* CHNH* → CNH* + H* on Ru(10-15): r²SCAN+rVV10//rev-vdW-DF2 (remark: the same calculation in rev-vdW-DF2 missed its lab check) activation barrier from the adsorbed reactant 0.13 eV
* rock-salt MgO, titanium–vacancy pair moving on the magnesium sublattice, path: the lowest for long-range travel, charge 0: DFT-PBEsol (remark: not checked against measurements) lowest principal value of the saddle's elastic dipole less the ground state's orientation average (positive if it expands the crystal) 2.1 eV, middle principal value of the saddle's elastic dipole less the ground state's orientation average (positive if it expands the crystal) 5.8 eV, highest principal value of the saddle's elastic dipole less the ground state's orientation average (positive if it expands the crystal) 17.3 eV
* t-ZrO2 (001) slab in vacuum (P42/nmc, 12 cation layers), indexed on a 3.6 × 3.6 × 5.2 Å cell, bare: r²SCAN+rVV10 (remark: not checked against measurements) mean bond length in cation layer 1 (counted from the surface, mean of both faces) 2.055 Å, mean bond length in cation layer 2 (counted from the surface, mean of both faces) 2.119 Å, mean bond length in cation layer 3 (counted from the surface, mean of both faces) 2.142 Å, mean bond length in cation layer 4 (counted from the surface, mean of both faces) 2.150 Å, mean bond length in cation layer 5 (counted from the surface, mean of both faces) 2.153 Å, mean bond length in cation layer 6 (counted from the surface, mean of both faces) 2.154 Å
* loss of one H atom from adsorbed CH3C(CH2)NCCH to the Co/Si-terminated CoSi(100) surface, leaving CH3C(CH)NCCH* and H*: rev-vdW-DF2 (remark: not checked against measurements) reaction energy (each species adsorbed separately) 0.15 eV
* SiO2(0001) (α-quartz, 9.7 geminal silanols per nm² as prepared) after adsorption of HCl to a coverage of 1.4 per nm², reaction HCl(g) → HCl(surface, split or whole), 1.44 nm² cell: RPA@PBEsol//r²SCAN+rVV10 (remark: not checked against measurements) mean reaction energy (from zero up to this coverage) -0.12 eV
* aqueous [CoCl4]²⁻, tetrahedral, quartet: B3LYP-D4/C-PCM with no outer waters zero-point energy 9.4 kJ/mol, harmonic wavenumber of the symmetric stretch of the bonds to Co 253 cm-1, coordination number of Co 4
* a-Si3N4 with an areal density of 4.3 per nm² for NH2 and 4.3 per nm² for NH, bis(cyclopentadienyl)dihydridomolybdenum adsorbed on a full inhibitor layer of acetylacetone (enol) (bound by Hacac + NH2* → C5H7O2* + NH3; 3.4 per nm²), less one molecule per cell,, 1.16 nm² cell: transition-state theory on r²SCAN+rVV10 (remark: not checked against measurements; one patch of a glass that a learned potential made; the slab has a lower form; with estimated vibrations) Arrhenius activation energy of molecular desorption (250 °C) 0.63 eV, log10 of the prefactor of molecular desorption in s⁻¹ (250 °C) 17.0, log10 of the rate constant of molecular desorption in s⁻¹ (150 °C) 9.5, log10 of the rate constant of molecular desorption in s⁻¹ (250 °C) 10.9, log10 of the rate constant of molecular desorption in s⁻¹ (350 °C) 11.9
* bond scission in NH2* yielding NH* + H* on Si-terminated TiSi(210) (axes chosen so that b < c < a): harmonic transition-state theory on RPBE//rev-vdW-DF2 log10 of the forward rate constant in s⁻¹ (200 °C) 3.5, log10 of the forward rate constant in s⁻¹ (300 °C) 5.2, log10 of the forward rate constant in s⁻¹ (400 °C) 6.4, log10 of the backward rate constant in s⁻¹ (300 °C, per site at unit coverages) 2.1
* SiGe (F-43m) with a substitutional aluminum concentration of 1.5×10²¹ cm⁻³ (6.25% of the silicon sublattice), ordered alloy, periodic array of neutral dopants, at the undoped r2SCAN lattice, no spin-orbit coupling: LAK on r²SCAN geometries (remark: not checked against measurements) Fermi level below the valence band edge 0.403 eV, Fermi level below the conduction band edge 1.436 eV
* interstitial Cu in a-SiN:H with 20 at.% H, charge 0, mean over cells' lowest sites: HSE06 on r²SCAN geometries (remark: not checked against measurements; the glass is a bond-switching model; the glass settled further in some cells; the guest binds to a flaw of the glass in some cells) solution energy (against a free Cu atom) -1.00 eV
* gas-phase dissociation SnCpCl3 → SnCpCl2 + Cl: r²SCAN-D4//ωB97X-D3(BJ) (remark: not checked against measurements) bond dissociation energy at 0 K 3.48 eV
* Mo(C2H5)Br3/Mo(110) adsorption system: RPBE//rev-vdW-DF2 (remark: the same calculation in rev-vdW-DF2 missed its lab check; some starts fell apart, so it may be short-lived) formation energy (against Mo(s), HBr(g), CH4(g) and H2(g)) -2.10 eV
* electron-impact cracking of GeF2(OH) gas to GeF2⁺ + OH + 2e⁻: CCSD(T)//ωB97X-D3(BJ) (remark: not checked against measurements) thermochemical threshold energy at 0 K 13.53 eV
* an isolated pair of neutral Fe and Sb atoms, lowest electronic state found: scalar-relativistic r²SCAN highest occupied orbital energy (2.2 Å apart) -4.89 eV
* amorphous gallium zinc oxide with an atomic Ga:Zn ratio of 1:1, 10 O atoms (those within 4 Å of the defect) at an O vacancy (charge 0; the missing O was bonded to 2 Ga and 1 Zn; nearest metals Ga at 1.4 Å, Zn at 1.8 Å, Ga at 2.1 Å, Ga at 3.3 Å and Zn at 3.3 Å): DFT (r2SCAN) (remark: not checked against measurements; a learned potential made the glass) mean initial-state O 1s binding-energy shift (relative to the same atoms without the defect) -0.15 eV
* one K atom on a free-standing 1H-WSe2 monolayer with an Se tetravacancy, two adjacent sites vacant in both the top and bottom faces, at the transition state for passing through: r²SCAN+rVV10 deformation energy of the sheet 0.99 eV